DFT results

Compound  System  Functional  Remark  Result
Cl in an interfacial interstitial site of the Ge-on-Si(001) heterostructure  0.84×10¹⁴ per cm²  r²SCAN  another sort of site may lie lower  segregation energy (from the interior of Ge) -0.05 eV
Br_i at the GaP/Si(001) heterointerface  1.69×10¹⁴ per cm²  r²SCAN  -  segregation energy (from the interior of Si) -0.28 eV